Calculated properties

compound; symmetry; system; theory; result
cadmoselite (cadmium selenide); -; migration of the Cd vacancy, ion charge: 2, path: the easiest; r2SCAN+rVV10 on a learned potential's paths; diffusion energy barrier 0.90 eV
WSe2; P63/mmc; Pd migration by the interstitial mechanism, bulk 2H, charge 0; HSE06; migration energy for two-dimensional diffusion in the (0 0 1) plane 0.62 eV